When Ag2CdGeS3Se (No. 8) is calculated with HSE06 hybrid DFT, the compression modulus is 55 GPa.
When VMoMnGe (No. 216) is calculated with SOGGA (remark: not the ground state), the compression modulus is 209 GPa.
We ran HSE06 hybrid DFT on YRhC (P42/mmc) (on the lattice of YCoC) and found that its compression modulus is 175 GPa.
When Sr3PbH2 (No. 63) is calculated with SevenNet-l3i5 (machine-learned potential) (remark: doubtful: it relaxed to a cell whose proportions differ from the given one's by over 8%), the compression modulus is 33 GPa.